Simulation summary

## Σ3 (112)[1-10] symmetric tilt CSL boundary in CsCl-type RuAl with Ru substituted by Zn, substituting on the most open Ru site, one solute atom per 0.87 nm²
r²SCAN results
remark: not checked against measurements; the host has moments that may be an artifact
segregation energy relative to a substitutional site in bulk RuAl (negative = favorable segregation): -0.11 eV

## Cl substituting for Ru at the RuAl(110)/N-terminated TiN(111) coincidence interface, one solute atom per 1.64 nm², matched at 13:21 surface cells, rotated by 11.3°, TiN strained by 1.7% and -1.2%
r²SCAN results
remark: not checked against measurements; an idealized interface, with no sites tried inside the TiN
segregation energy at the most stable site, relative to a substitutional site in bulk RuAl (negative = favorable segregation): -2.05 eV